## O on C's site near the interface of SiO2 on the polar faces of 4H-SiC, 6.2 Å into the 4H-SiC from interface 2, the C face, (000-1), of 4H-SiC against SiO2, at a site bonded to 4 Si
hybrid DFT (HSE06) results
remark: one site in one model
M_tot (spin) for charge state +1: 1 Bohr magnetons
nearest-neighbor distance of the O atom, to Si, charge state +1: 1.815 Å
Q(O) from IAO analysis, charge state +1: -0.79 e
largest atomic Hirshfeld spin population, on Si, charge state +1: 0.38 Bohr magnetons

## [Ti(H3SiO4)2(OH)3(H2O)]⁻ dissolved in water, octahedral, singlet, ligand bound by 2 O, protonated at O ×6; ligand, in any protonation state: silicate
B3LYP-D4/C-PCM with no outer waters results
bond distance d(O–H) for the H with the most positive atomic charge: 0.970 Å
zero-point energy: 419.9 kJ/mol
coordination number of Ti: 6

## H-transfer step from adsorbed (CH3)3CNH2 to the Pt(111) surface, (CH3)3CNH2* → CH3C(CH2)(CH3)NH2* + H*
optB88-vdW//rev-vdW-DF2 results
remark: not checked against measurements
ΔE_rxn (species adsorbed separately): 0.04 eV

## monoclinic HfO2 (P21/c), Al on Hf's site next to S on O's site, charge 0, spin 1/2, on the O site with 3 Hf at a mean 2.08 Å, about C1 symmetry, nucleus: Hf with 7 O at 2.08 to 2.24 Å and 1 S at 3.02 Å, 3.02 Å from the atom with the most spin
PBEsol on HSE06 geometries results
remark: this charge is never the stable one; the isotropic part lacks core polarization
isotropic hyperfine coupling constant of ¹⁷⁷Hf: -9.40 MHz
dipolar ¹⁷⁷Hf hyperfine coupling constant T (A∥ = a_iso + 2T): 0.23 MHz

## a-InGaZnO (In:Ga:Zn = 4:1:1), In atom (neighbours O at 2.14, 2.21, 2.21, 2.21, 2.28 and 2.29 Å; nearest metal Ga at 3.05 Å; 3.4 Å from the defect) at interstitial H (charge +1; as a hydroxyl; nearest metals Zn at 2.3 Å, Ga at 2.5 Å, In at 2.6 Å, In at 3.4 Å and In at 3.4 Å)
r²SCAN ΔSCF results
remark: not checked against measurements; a learned potential made the glass; includes a lasting rearrangement of the glass; without the cell's charged background, about 0.2 eV higher per unit of positive charge
In 3d core-level shift (CLS) from the mean In binding energy in the pristine film: 0.10 eV

## a-InGaZnO (In:Ga:Zn = 1:4:1), Ga atom (bonded to 4 O; to 5 O without the defect; 3.70 Å from the defect) at an O vacancy holding one H (charge -1; as H on metal; the missing O was bonded to 3 Ga; nearest metals Ga at 1.5 Å, Ga at 2.1 Å, Ga at 2.4 Å, Ga at 3.7 Å and Ga at 3.8 Å)
HSE06 on r²SCAN geometries results
remark: such values missed their lab check; a learned potential made the glass; metals trap two of the electrons, and in HSE06 such forms are almost never as stable as charge +1; the sign means little, as η is near 1
⁷¹Ga quadrupole coupling constant (C_Q): 19.3 MHz

## Al1 N1 Ti2 (P63/mmc), Li_i migration
DFT (r2SCAN) results
remark: not checked against measurements; a structure wasn't relaxed in its final electronic state
in-plane migration barrier, (001) plane: 0.53 eV
upper bound on the migration barrier for three-dimensional diffusion: 3.95 eV
transition-state solution energy of Li, highest saddle, vs. elemental bulk Li: 2.48 eV

## amorphous ternary oxide containing indium and gallium in a mole ratio of 1 to 5, O atom (bonded to 3 Ga; 2.83 Å from the defect) at interstitial H (charge -1; as a hydroxyl; nearest metals Ga at 2.2 Å, Ga at 2.3 Å, In at 2.7 Å, Ga at 3.3 Å and Ga at 3.6 Å)
LAK on r²SCAN geometries results
remark: such values missed their lab check; a learned potential made the glass; the structure isn't a minimum in HSE06; it may ionize in a larger cell; metals trap two of the electrons, and in HSE06 such forms are almost never as stable as charge +1
¹⁷O quadrupole coupling constant (C_Q): 5.86 MHz

## NiCp(NO) adsorbed on Si-terminated NiSi2(111) precovered with 5.2 CH3 per nm², surface cell area 1.15 nm²
r²SCAN+rVV10//rev-vdW-DF2 results
remark: the same calculation in rev-vdW-DF2 missed its lab check on clean surfaces
binding energy to the surface (negative if bound): -1.33 eV
E_ads − E_ads(clean surface), positive if weaker: 0.50 eV

## 6-layer stack of BN in Ab Bc Ca Bc Ca Bc stacking, stacking listed bottom to top, anions in uppercase
optB86b-vdW results
remark: not checked against measurements; this method probably binds layers somewhat too strongly
per-interface interlayer cohesive energy: 25.66 meV Å⁻²

## diamond cubic Si (Fd-3m), Au on Si's site next to Sb on Si's site, charge -1, spin 1/2, about Cs symmetry, nucleus: Si with 4 Si at 2.34 to 2.36 Å, 5.82 Å from the atom with the most spin, mean of 2 alike
PBEsol on HSE06 geometries results
remark: the isotropic part lacks core polarization
²⁹Si isotropic hyperfine coupling constant: -9.78 MHz
axial spin-dipolar term b of the ²⁹Si A-tensor (A∥ = a_iso + 2b): -2.01 MHz

## RuAl (Pm-3m), Be migration by the vacancy mechanism, on Ru's site, paired with a vacancy of Ru
optB86b-vdW on r²SCAN geometries results
remark: not checked against measurements
solute–vacancy binding energy (positive = attractive): 0.27 eV

## oxygen interstitial close to the amorphous HfO2/amorphous In3GaZn2O8 interface, 1.4 Å into amorphous HfO2 from interface 2, bonded to 2 Hf + 1 O at charge 0 and to 2 Hf + 1 Zn at charge -2
DFT (r2SCAN) results
remark: one site in one model; one charge is only metastable; the defect moves or rebonds away from this site; not converged with the cell's size; the same calculation in HSE06 missed its lab check
Fermi level above the amorphous In3GaZn2O8 VBM at which charge states 0 and -1 have equal formation energy: 1.45 eV

## ZrSiO4 (I41/amd), Y on Zr's site next to a vacancy of O, charge 0, spin 1/2, about Cs symmetry, nucleus: Zr with 7 O at 2.08 to 2.25 Å, 3.14 Å from the atom with the most spin
PBEsol on HSE06 geometries results
remark: this charge is never the stable one; the isotropic part lacks core polarization
Zr-91 spin-dipolar hyperfine constant A_dip (A∥ = A_iso + 2A_dip): -3.31 MHz

## adsorbate-free (-111) face of monoclinic-phase ZrO2, band of the antisymmetric Si-C stretch of CH3 bonded to Si (mixed with the rock of CH3 bonded to Si; 2 modes per cell) at the reacting site after the step SiMe3(NMe2) → SiMe3* + NMe2*, cell area 1.3 nm²
rev-vdW-DF2 results
remark: not checked against measurements; the product may have lower forms
IR band intensity per simulation cell (electric field along the surface normal): 0.1 km/mol

## a W vacancy near the interface of amorphous Al2O3 on monolayer WSe2, 3.2 Å into the monolayer WSe2 from interface 2, at a site bonded to 6 Se
HSE06+D3(BJ) results
remark: one site in one model; the carrier is trapped on other atoms nearby
M_tot (spin) for charge state -4: 2 Bohr magnetons
minimum selenium–selenium separation across the vacancy in the -4 charge state: 3.18 Å
largest atomic Hirshfeld spin population, on W, charge state -4: 0.52 Bohr magnetons